| crystal | space group | case | functional | remark | result |
|---|---|---|---|---|---|
| monoclinic ScLi3B2O6 | #14 | point defect As(O) (site 3 of 3), substituted fraction x = 1/24 | DFT (LDA) | - | net μ_spin per cell 1 μ_B; highest spin moment of any atom 0.596 μ_B |
| trigonal In6Se5S | #156 | point defect P(S), substituted fraction x = 1/4 | r²SCAN+D3(BJ) | - | net μ_spin per cell 1 μ_B; highest spin moment of any atom 0.290 μ_B |
| cubic ordered Mg0.25Cd0.75Te | #215 | point defect Bi(Te), substituted fraction x = 1/16 | DFT-r2SCAN | doubtful | net μ_spin per cell 1 μ_B; highest spin moment of any atom 0.217 μ_B |
| monoclinic Cr2CaSe4 | #10 | neutral point defect H(i), simulation box of 28 atoms | DFT-r2SCAN | - | net μ_spin per cell 25 μ_B; highest spin moment of any atom 3.242 μ_B |
| FrMnF3 | Pm-3m | Cu substituting for Mn, 1 in 6 | PBEsol+U | - | net μ_spin per cell 3.994 μ_B; highest spin moment of any atom 4.681 μ_B |
| Pb2Bi2Se5 | P-3m1 | In substituting for Pb, 1 in 8 | r²SCAN+rVV10 | doubtful: the moment doesn't fit the electron count, so bands are partly filled on this k-mesh | net μ_spin per cell 0.780 μ_B; highest spin moment of any atom 0.178 μ_B |
| monoclinic InBi3Se6 | #8 | point defect Ti(Bi) (site 2 of 3), substituted fraction x = 1/9 | rVV10 | doubtful: the moment doesn't fit the electron count, so bands are partly filled on this k-mesh | net μ_spin per cell 0.778 μ_B; highest spin moment of any atom 0.680 μ_B |
| cubic ZnS | - | point defect Re(Zn), doped with 25% rhenium | TPSS | doubtful: the moment doesn't fit the electron count, so bands are partly filled on this k-mesh | net μ_spin per cell 0.770 μ_B; highest spin moment of any atom 0.300 μ_B |
| hexagonal perovskite Ta4Ba5O15 | - | point defect Na(Ba) (site 1 of 3), substituted fraction x = 1/5 | DFT-HSE06 | doubtful | net μ_spin per cell 1 μ_B |
| orthorhombic SnSrO3 | #74 | point defect Rh(Sn), doped with 25% rhodium | DFT-r2SCAN | - | net μ_spin per cell 1 μ_B; highest spin moment of any atom 0.573 μ_B |
| rhombohedral SnB2TiO6 | #148 | point defect Bi(Ti), substituted fraction x = 1/4 | BEEF-vdW | - | net μ_spin per cell 0.999 μ_B; highest spin moment of any atom 0.366 μ_B |
| triclinic TiFe3Bi3PbO12 | #1 | neutral point defect Pb(Bi) (site 2 of 3), simulation box of 40 atoms | DFT-r2SCAN | not the ground state | net μ_spin per cell 29 μ_B; highest spin moment of any atom 3.832 μ_B |
| trigonal ordered Ge0.75Si0.25 | #156 | point defect P(Si) (site 1 of 4), substituted fraction x = 1/12 | DFT-HSE06 | doubtful | net μ_spin per cell 1 μ_B |
| NaScIn2Cl6 | R3 | Hg substituting for In (site 2 of 2), 1 in 8 | r²SCAN+rVV10 | - | net μ_spin per cell 1 μ_B; highest spin moment of any atom 0.461 μ_B |
| orthorhombic Co2IrW | #40 | point defect Mn(Co) (next to 6 Co, 2 Ir and 4 W), substituted fraction x = 1/16 | DFT-r2SCAN | doubtful | net μ_spin per cell 16.02 μ_B |
| tetragonal CdK2GeO4 | #82 | point defect In(Ge), substituted fraction x = 1/4 | r²SCAN+rVV10 | - | net μ_spin per cell 1 μ_B; highest spin moment of any atom 0.172 μ_B |
| HfZr3S4Se4 | P3 | Sb substituting for S (next to 1 Hf and 2 Zr), 1 in 12 | DD-RSH-CAM | - | net μ_spin per cell 1 μ_B; highest spin moment of any atom 0.300 μ_B |
| monoclinic MnLaF5 | #15 | neutral point defect V(F) (next to 1 Mn), simulation box of 28 atoms | DFT-PBEsol | not the ground state | net μ_spin per cell 19 μ_B; highest spin moment of any atom 4.291 μ_B |
| orthorhombic La2BaTe4 | #63 | point defect As(Te) (next to 2 Ba and 2 La), substituted fraction x = 1/16 | DFT-r2SCAN | - | net μ_spin per cell 1 μ_B; highest spin moment of any atom 0.571 μ_B |
| cubic InTi3 | #225 | neutral point defect N(i), simulation box of 32 atoms | DFT-r2SCAN | doubtful | net μ_spin per cell 20.78 μ_B |
| monoclinic GaTiF5 | #15 | neutral point defect Ga(Ti), simulation box of 28 atoms | WC | - | net μ_spin per cell 0.999 μ_B; highest spin moment of any atom 0.360 μ_B |
| ordered Sb2Se1.5Te1.5 | - | point defect Si(Sb) (site 2 of 4) in a sheet, substituted fraction x = 1/8 | DFT-r2SCAN | - | net μ_spin per cell 1 μ_B; highest spin moment of any atom 0.167 μ_B |
| ScAlO3 perovskite | Pnma | Ag substituting for Al, 1 in 8 | LAK | - | net μ_spin per cell 2 μ_B; highest spin moment of any atom 0.807 μ_B |
| tetragonal Bi2MgO6 | #136 | point defect Ni(Bi), substituted fraction x = 1/8 | MVS | - | net μ_spin per cell 1.01 μ_B; highest spin moment of any atom 0.163 μ_B |